NaCl-type scandium antimonide was studied in DFT-LDA, where its density of states within about 0.2 eV of the Fermi energy equals 0.188 states/eV per atom, its ⟨v_F⟩ equals 6.947 10⁵ m/s, its G_H equals 39.70 GPa, its E_VRH equals 101.6 GPa, its C11 equals 182.4 GPa and its C12 equals 24.10 GPa.